Calculated properties

compound, symmetry, method, result
MoRu2B4, Immm, r²SCAN, stiffness coefficient c44 137 GPa; stiffness coefficient c55 206 GPa; stiffness coefficient c66 170 GPa
Zr2Mn3Si4, P2_1/c, r²SCAN, stiffness coefficient c46 -5.9 GPa